We ran hybrid DFT (HSE06) on a (010)-oriented Li3TaO4 surface [C2/m, monoclinic] (4.6-Å-thick slab) and found that its ionization potential is 6.77 eV. When a (10-10)-oriented Al3AsSb2 surface [P63mc, hexagonal] (3.7-Å-thick slab) is calculated with MGGAC, the ionization potential is 5.78 eV.